First-principles data

According to DFT (PBE), a neutral vacancy in fcc platinum (27 atoms per supercell) has a density of states within about 0.4 eV of the Fermi energy of 1.381 states/eV per atom. At the DFT (PBEsol) level, Hf substituting for Sc in ScNi2 (Fd-3m) (1 in 8) shows a lattice parameter a of 6.812 Å, an average bond length at the dopant site (16 nearest neighbors) of 2.850 Å and a relative variation of the volume per atom of 0.053 %.